## alpha-Al2O3 (R-3c), Zr on Al's site next to Zr on Al's site, charge -1, spin 1/2, about Ci symmetry, nucleus: Al with 6 O at 1.83 to 2.11 Å, 2.77 Å from the atom with the most spin, mean of 2 alike
r2SCAN on HSE06 geometries results
remark: the isotropic part lacks core polarization
isotropic ²⁷Al hyperfine coupling a: 5.63 MHz
axial ²⁷Al hyperfine coupling b (A∥ = a + 2b): 0.71 MHz

## wurtzite AlN, Ca substituting for Al (CaAl), charge 0, spin 1/2, about Cs symmetry, nucleus: Al with 4 N at 1.86 to 1.94 Å, 1.94 Å from the atom with the most spin
r2SCAN on HSE06 geometries results
remark: the isotropic part lacks core polarization
isotropic ²⁷Al hyperfine coupling a: -20.9 MHz
axial ²⁷Al hyperfine coupling b (A∥ = a + 2b): 0.69 MHz